DFT results

Within LDA on r2SCAN+rVV10 geometries, a self-standing TiO2(001) film of 6 cationic layers derived from the bulk brookite structure (each surface loses 2 O per 50 Å² cell and gains 2 F per O lost, hkl referred to a 9.2 × 5.4 × 5.1 Å cell) (remark: not checked against measurements; these methods wrongly put other TiO2 phases below rutile) is found to have an energy relative to the bulk rutile (P42/mnm) phase and free HF and H2O at 0 K of -35.9 meV per cation and a bulk transformation energy from rutile (P42/mnm) to the polymorph from which the slab was cut of -31.7 meV per cation.